YIrPtSi2(100) slab [P4/nmm], 4.1 Å thick layer
functional: optB88-vdW
work function: 4.63 eV